DFT results

When a layer of atomic H on the Al-terminated θ-CuAl2(001) surface (9.6 H/nm²) is calculated with RPBE on rescaled rev-vdW-DF2 geometries (remark: the same calculation in rev-vdW-DF2 missed its lab check on pure metals), the mean adsorption energy per H atom (H taken from gaseous ½ H2, negative if exothermic) is 0.03 eV.